Calculated properties

r2SCAN+rVV10 with PBEsol's Born charges and ε∞ gives rutile TiO2 with 2 Y for Ti and 1 O vacancy in 8 formula units (lowest arrangement found, (110) film at +2% biaxial strain, space group Imm2, the ideal rutile cell's axes a ≤ b, single domain at 0 K and fixed strain) (remark: this method missed its lab check; for one orientation of the dopants; undoped rutile TiO2 comes out much too soft) a Tr(ε_static)/3 of 55.5, a static dielectric constant perpendicular to the film of 13.9, an εs along a of 53.1, a static dielectric constant along b of 53.1 and a static permittivity εc of 60.3.

ωB97M-V//r2SCAN+rVV10 gives SiMe3(NEt2) adsorbed on diamond(100)-(2×1), with one H on each dimer atom (molecularly adsorbed at 0.99 per nm²) (remark: not checked against measurements) an adsorption energy, defined as E(adsorbate/surface) − E(surface) − E(free adsorbate) of -0.70 eV.

r²SCAN predicts that an O atom (bonded to 1 Ga and 3 Zn; 2.86 Å from the defect) at interstitial H (charge -1; as H on metal; nearest metals Zn at 1.6 Å, Zn at 1.7 Å, Zn at 2.9 Å, Ga at 3.0 Å and Zn at 3.2 Å) in a-Ga-Zn-O (cation ratio Ga:Zn = 1:2) (remark: such values missed their lab check; a learned potential made the glass; usually not the lowest form at this charge) has a ¹⁷O quadrupolar coupling constant C_Q of -1.94 MHz and an electric-field-gradient (EFG) asymmetry η of 0.38.

B2GP-PLYP-D3(BJ)//ωB97X-D3(BJ) gives the gas-phase dissociative electron attachment e⁻ + AlMe2(OtBu) → AlMe(OtBu)⁻ + CH3 (remark: not checked against measurements) a 0 K thermochemical limit for the reaction of 2.48 eV.

RPBE-D3//r2SCAN+rVV10 gives NH₃/Ge(100)-(2×1)-H (one H bonded to each dimer atom) (molecularly adsorbed at 0.78 per nm²) (remark: not checked against measurements) an adsorption energy, defined as E(adsorbate/surface) − E(surface) − E(free adsorbate) of -0.24 eV.

transition-state theory on r2SCAN+rVV10 gives the reaction MoO2Cl2 → MoO2Cl* + Cl* at a full inhibitor layer of benzaldehyde (bound by benzaldehyde → C7H5O* + ½ H2; 2.0 per nm²), less one molecule per cell, on clean Mo(110) surface (1.54 nm² surface unit cell, gas-phase pressure of 10 Pa) (remark: not checked against measurements; an upper limit; with estimated vibrations) a log10 of the fraction of impinging molecules that react at 400 °C of 0.0.

PBE0-D3(BJ)//ωB97X-D3(BJ) gives the gas-phase dissociative electron attachment e⁻ + RhCp(CO)(NMe3) → RhCp(NMe3)⁻ + CO (remark: not checked against measurements; the double hybrid and the other functionals disagree; a ground state's spin is unsure) a 0 K thermochemical limit for the reaction of 2.34 eV.

optB88-vdW on rev-vdW-DF2 geometries gives an ordered monolayer of the aminosilane C14H16F17NSi (O-H* + R-SiMe2(NMe2) → O-SiMe2R* + HNMe2, R = 1H,1H,2H,2H-perfluorodecyl) on β-Si3N4(0001) with 6.0 OH and 6.0 NH per nm² (2 molecules per nm², 1 per cell) (remark: this kind of calculation missed its lab check; such changes were mostly too negative) a ΔWF upon coating (vacuum-level offset, band bending not included) of -0.12 eV.

r2SCAN-D4/SMD//B3LYP-D4 predicts that the oxidation of the germanium model compound GeH₂(OH)–GeH₃ at its Ge–Ge bond by the HO₂⁻ anion in water (microsolvated by 3 additional H2O, etchant at 1 M, multistep oxidative route, not the lowest identified) (remark: this method missed its lab check; rough, as a constrained structure stands in for a saddle; ωB97M-V's barriers for Ge and SiGe are far above those from measured etch rates) has a Gibbs free energy barrier at 25 °C (largest rise from the reactants or any preceding minimum) of 43.2 kJ mol⁻¹.

r2SCAN+rVV10 predicts that the TiN/o-Hf₀.₅Zr₀.₅O₂/TiN stack in short circuit ((001)-oriented Pca2_1 film, Ti-terminated (111) electrodes) (10 cation planes thick, ordered alloy, rock-salt TiN strained to fit the film, abrupt single-domain model, polarization counted from cubic fluorite, planes counted from the interface that the polarization points away from) (remark: not checked against measurements; the film became distorted at an interface) has a N(EF) in cation plane 7 of 0.0016 per eV per cation, a N(EF) in cation plane 8 of 0.019 per eV per cation, a N(EF) in cation plane 9 of 0.066 per eV per cation and a N(EF) in cation plane 10 of 0.33 per eV per cation.

PBEsol on r2SCAN geometries gives an extra Cu atom in amorphous TaC (relaxed from the largest voids, mean over sites) (remark: not checked against measurements; a learned potential made the glass; the glass settled further at some sites) an E_sol vs. bulk Cu of -0.34 eV.

HSE06 predicts that polar orthorhombic (Pca21) Hf0.5Zr0.5O2 with La on 12.5% of the cation sites, Ge on 6.25% of the cation sites and compensating vacancies on 3.12% of the O sites (stress-free, one quasi-random Hf13Zr13La4Ge2O62 cell, single domain, axis 1 the long one and 3 along the polarization as counted from fluorite) (remark: not checked against measurements; the polar phase is strongly distorted) has a piezoelectric stress constant e33 of -0.50 C/m², a piezoelectric stress constant e31 of -0.67 C/m², a piezoelectric stress constant e32 of -0.52 C/m², a piezoelectric stress constant e15 of 0.21 C/m² and a piezoelectric stress constant e24 of 0.97 C/m².